1. Au(110) [Fm-3m] contact on PbO(100) [Pbcm], lattice match 2: r²SCAN+rVV10 with HSE06 band edges (remark: this method failed a lab check: a barrier's change between two metals on one substrate) n-type barrier height 1.21 eV, p-type barrier height 1.69 eV
2. P63/mcm Zr5Si3(10-10) on I4/m Zr5Te4(110): r²SCAN+rVV10 W_sep 2.24 J/m2, shortest distance across the interface 2.79 Å, contact potential difference -0.127 eV